Crystal & Space group & Case & Functional & Remark & Result \\
\hline
reaction Rh(EtCp)(chd)(g) + 9/2 CH3OH(g) → Rh(s) + 13/2 C2H4(g) + 9/2 HCHO(g) & - & chd: 1,3-cyclohexadiene & CCSD(T) with measured sublimation enthalpies & - & enthalpy of reaction at 298 K 5.93 eV \\
one Pd atom in Ti(0001) (substitutional site, top surface layer) & - & - & rev-vdW-DF2 & magnetic, but relaxed without spin & Pd z-coordinate relative to the top atoms of the clean slab (positive towards vacuum) -0.04 angstrom; distance of Pd from the ideal lattice position 0.05 angstrom; nearest-neighbor Pd–Ti distance 2.72 angstrom; net Bader charge of Pd -1.58 e; maximum displacement of the host atoms 0.10 angstrom \\
hydroxylated monoclinic HfO$_2$(-111) slab carrying 2.3 terminal OH groups, 2.3 bridging OH groups and 2.3 H$_2$O molecules per square nanometer of surface & - & Al atom (in C4H10AlO; bonded to O and C, and to 2 O of the surface) of the adsorbed product of the step O-H* + AlMe2(OiPr) → O-AlMe(OiPr)* + CH4, areal coverage of 0.76 per square nanometer & r²SCAN ΔSCF on r²SCAN+rVV10 geometries & its lab check passed, but had no case like this; its calibration, in a metal, may not carry over; the product may have lower forms & Al 2p3/2 BE (vs. E$_{vac}$ of the adsorbate-free surface, one-point calibration to experiment) 78.83 eV \\
alpha-Al$_2$O$_3$ & - & pair made of a hafnium-for-aluminum substitution and a silicon-for-aluminum substitution, charge -1, spin 1/2, about C3 symmetry, nucleus: Hf with 6 O at 1.99 to 2.22 Å, part of the defect, 2.66 Å from the atom with the most spin & PBEsol on HSE06 geometries & this charge is never the stable one & local spin population from Voronoi analysis 0.051 electrons \\
elementary step SiH$_3$Cl* → SiH$_2$Cl* + H* on the Cl-precovered (8.9 per nm²) Si-terminated IrSi(011) surface, axes b < a < c & - & slab area 1.57 × 10⁻¹⁴ cm² per cell & rev-vdW-DF2 & this method missed its lab check on clean surfaces' barriers; the layer rearranges into a higher form than its reference, and a lower one may exist; the saddle has no imaginary mode on a rigid slab; DFT didn't follow the whole path & activation barrier for the back reaction starting from separately adsorbed products 1.64 eV \\
monoclinic ZrO$_2$ & - & pair made of a scandium-for-zirconium substitution and a scandium-for-zirconium substitution, charge -1, spin 1/2, about C1 symmetry, nucleus: O with 2 Zr at 2.04 to 2.13 Å and 1 Sc at 2.06 Å, 2.84 Å from the atom with the most spin & r²SCAN on HSE06 geometries & this charge is never the stable one; in a test radical the isotropic part was over 25% off the all-electron value & ¹⁷O A$_{iso}$ -9.31 MHz; electron–nuclear dipolar coupling constant T for ¹⁷O (A∥ = A$_{iso}$ + 2T) -8.32 MHz \\
CuAl$_2$ & I4/mcm & free-standing (101) slab, 1.12 nm thick,, atomic layers: 18, termination: Al on Cu (both surfaces), as-cut outer layer spacing: 0.34 Å, adsorbate: N (ordered, top surface), coverage: 4.3 atoms/nm² & PBEsol on rescaled r²SCAN geometries & not checked against measurements; partly reconstructed from the ideal cut; for the clean film: partly reconstructed from the ideal cut & [E(slab + n N) − E(slab) − (n/2) E(N$_2$)]/n without ZPE -0.86 eV \\
Ge & - & pair made of a substitutional indium atom and a substitutional nitrogen atom, at the measured lattice, charge -1, spin 1/2, about C3v symmetry, nucleus: Ge with 4 Ge at 2.45 to 2.48 Å, 4.21 Å from the atom with the most spin, mean of 6 alike & DD-PBE0 on HSE06 geometries & the cell is far too small for this state; sensitive to the k-mesh & local spin population from Voronoi analysis 0.016 electrons \\
1T-HfSe$_2$ (monolayer, free-standing), defect: Pt adatom & - & - & rev-vdW-DF2 & depends on the cell's size; such values missed their lab check & (2+/+) level relative to the valence band maximum -0.38 eV; (2+/+) level's depth below the conduction band minimum 0.95 eV; ε(+2/+1) − E$_{vac}$ -6.07 eV; (+/0) level relative to the valence band maximum -0.58 eV; (+/0) level's depth below the conduction band minimum 1.14 eV; ε(+1/0) − E$_{vac}$ -6.27 eV \\
CuAu-I ordered InGaAs$_2$ & - & rhodium-for-gallium substitution, total spin moment of 1 μB in the +1 charge state and 2 μB in the 0 charge state & r2SCAN & the spin is unsure; such values missed their lab check & Franck–Condon relaxation energy in charge state +1 after a vertical transition from charge state 0 0.10 eV; dimensionless Huang–Rhys coupling constant S for the defect relaxing in charge state +1 from its charge 0 geometry 7.7; 1D effective phonon energy ħΩ, charge +1, +1/0 CCD 11 meV; Franck–Condon relaxation energy in charge state 0 after a vertical transition from charge state +1 0.11 eV; dimensionless Huang–Rhys coupling constant S for the defect relaxing in charge state 0 from its charge +1 geometry 8.2; 1D effective phonon energy ħΩ, charge 0, +1/0 CCD 12 meV \\
a 3-atom Zn cluster on monolayer h-BN & - & lowest flat-lying form & r²SCAN+rVV10 & - & smallest Zn-Zn separation within the cluster 2.70 angstrom; distance to the nearest surface B atom 3.48 angstrom; cluster net charge from Bader analysis 0.05 e; cluster net spin magnetic moment from Hirshfeld analysis 0.0 μ_B; cluster adhesion energy referenced to the unrelaxed gas-phase cluster in its supported shape (positive means bound) 0.47 eV \\
cubic BAs & - & germanium-for-boron substitution, total spin moment of 0 μB in the +1 charge state and 1 μB in the 0 charge state & HISS & such barriers missed their lab check, and real ones can be far lower & height of the crossing point above the initial-state minimum in the configuration coordinate diagram, electron capture at q = +1 0.00 eV; nonradiative electron capture barrier in the Marcus approximation, charge state +1 before capture 0.00 eV \\